Computed values

Q: What does optB86b-vdW give for ordered GaSe0.75S0.25 (P3m1) ((0001) biaxial strain, ε = -1%)?
A: The electron effective mass m* is 0.13 mₑ.

Q: What does DFT (PBEsol) give for Sr3NAs (Pnma) (on the lattice of Ca3NAs) (remark: doubtful: the gap is so narrow that the bands may be inverted)?
A: The electron effective mass m* is 0.40 mₑ.

Task: estimate the SCAN result for SnF4 (I4/mmm).
Answer: electron effective mass m* 0.56 mₑ

Q: What does DFT (PBE) give for Pb2ScTaO6 (P4/mmm) (remark: doubtful)?
A: The electron effective mass m* is 0.46 mₑ.